First-principles data

| formula | space group | system | method | remark | work function φ [eV] |
|---|---|---|---|---|---|
| YScN₂ | R-3m | (10-10)-oriented surface, 4.8 Å thick film | DFT-r2SCAN | - | 3.43 |
| scandium monochloride | R-3m | 2D sheet, 1 monolayer | r2SCAN+D3(BJ) | - | 4.42 |
| TiTa₂Mo | Immm | (010)-oriented surface, 6.9 Å thick film | MS-B86bl | - | 4.60 |
| Mg₄CuGa | C2/c | (001)-oriented surface, 9.5 Å thick film | DFT (LDA) | - | 3.39 |
| NbRh | Pmma | (110)-oriented surface, 7.8 Å thick film | HSEsol | - | 4.04 |
| ScAu₅ | C2/m | (010)-oriented surface, 4.1 Å thick film | DFT-HSE06 | - | 4.64 |
| ZrNb₄Mn₅ | P4/mmm | (110)-oriented surface, 4.3 Å thick film | DFT-HSE06 | doubtful | 4.15 |
| Nb₄Au | C2/m | (100)-oriented surface, 20.2 Å thick film | HSEsol | - | 3.52 |
| Hf₄GaSnN₂ | P-6m2 | (11-20)-oriented surface, 8.0 Å thick film | DFT-PBEsol | - | 3.51 |
| NiNb₂S₄Se₂ | C2/m | 2D sheet, 2-layer slab | r2SCAN+D3(BJ) | - | 5.47 |
| TiHfCN | P4/mmm | (110)-oriented surface, 11.0 Å thick film | DFT-r2SCAN | - | 2.94 |
| YNiSiN | - | thin (100)-oriented layer, thickness ≈ 7 Å, indices referred to the ordered cell, Cu substituted for the outermost Ni | DFT-HSE06 | - | 3.74 |
| TiTaNbRu₃ | P4mm | (110)-oriented surface, 4.3 Å thick film | r2SCAN+SOC | - | 4.42 |
| YAuCuSi₂ | - | thin (100)-oriented layer, approximately 10 Å thick | HISS | - | 4.27 |
| SrAuAs | I41md | (100) surface, 8.8 Å film | DFT-PBEsol | - | 3.18 |
| Hf2CuGe2 | C2/m | (010) surface, 5.7 Å film | DFT-PBEsol | - | 4.25 |
| Pt₅NiGe₃ | Amm2 | (010)-oriented surface, 5.8 Å thick film | WC | - | 5.06 |
| Mg₄In₃Ga₂ | - | thin (110)-oriented layer, thickness ≈ 8 Å, indices referred to the ordered cell, Hg substituted for the outermost In | MS1 | - | 3.76 |
| SrNiGa₃ | I4mm | (100)-oriented surface, 8.5 Å thick film | DFT-HSE06 | - | 3.71 |
| WAs | I41md | (110) surface, 7.1 Å film | DFT (LDA) | - | 4.78 |
| Mo₂PtC | P-3m1 | (10-10)-oriented surface, 5.0 Å thick film | r2SCAN+SOC | - | 4.29 |
| Cu2Al | I41/amd | (001) surface, 5.6 Å film | DFT-HSE06 | - | 4.38 |
| Pd₈AuSn₆ | R-3 | (0001)-oriented surface, 10.9 Å thick film | DFT-r2SCAN | - | 4.56 |
| FePdNi₃ | P-1 | (001)-oriented surface, 10.7 Å thick film | DFT-r2SCAN | - | 4.27 |